DFT results

DFT-LDA gives Al_Ge (site 1 of 2) in Ge3Si13 [P1, No. 1] (1 in 6) a computed largest gap near E_F of 0.352 eV and a computed electronic gap between occupied and empty levels of 0.000 eV. r2SCAN meta-GGA gives a (110)-oriented film of VPt8 (about 12 Å thick, with Au for the outermost Pt) a mean density of states in a window of roughly ±0.2 eV centred on E_F of 0.710 states/eV per atom. DFT-LDA gives Pb_As in a sheet of AsP3 (1 in 12) a total magnetization of the cell of 1 Bohr magnetons and a maximum site-projected spin moment of 0.192 Bohr magnetons. r2SCAN+SOC gives MgRhZn [Pm, No. 6] a mean density of states in a window of roughly ±0.4 eV centred on E_F of 0.257 states/eV per atom.